TASK run on an O vacancy with added 2 H near the interface of amorphous La2O3 on amorphous SiO2, 0.5 Å into the amorphous La2O3 from interface 1 (remark: one site in one model; one charge is only metastable; the passivant doesn't stay bonded at the defect; includes a wider rearrangement of the stack; an unsure charge correction; the same calculation in HSE06 missed its lab check) finished: transition level above valence band of amorphous La2O3 (+3/+2) = -0.40 eV
HISS run on an O vacancy near the interface of amorphous La2O3 on amorphous HfO2, 0.5 Å into the amorphous La2O3 from interface 1, at a site bonded to 1 Hf + 3 La (remark: one site in one model; the same calculation in HSE06 missed its lab check) finished: transition level above valence band of amorphous La2O3 (+1/0) = 4.19 eV